Calculated properties

compound; symmetry; system; functional; remark; Te self-force constant along the softest principal axis [eV/Å²]; Te self-force constant in the principal direction of intermediate stiffness [eV/Å²]; maximum principal value of the onsite force-constant tensor Φii of the tellurium atom [eV/Å²]
diamond cubic Si; Fd-3m, cubic; substitutional Te, uncharged; hybrid DFT (HSE06); "rough, as its electronic state depends on the k-points; the force constants are rough"; 8.3; 8.3; 9.4